Calculated properties

We ran DFT-PBEsol on In2GaBNP3 (P1) and found that its transverse elastic wave velocity in the polycrystal is 3.291 km/s and its elastic Debye temperature θ_D is 421.7 K.
We ran MACE-MPA-0 (machine-learned potential) on tetragonal Pd₁₀Pb₂BiSb (I4/mmm, tetragonal) and found that its transverse elastic wave velocity in the polycrystal is 1.624 km/s and its elastic Debye temperature θ_D is 205.3 K.
When hexagonal NbMnAs (P6̄2m, hexagonal) is calculated with DFT-PBEsol (remark: not the ground state), the transverse elastic wave velocity in the polycrystal is 3.225 km/s and the elastic Debye temperature θ_D is 445.1 K.
We ran DFT-PBEsol on La4AlGa3O12 (P-1) and found that its transverse elastic wave velocity in the polycrystal is 3.529 km/s and its elastic Debye temperature θ_D is 519.0 K.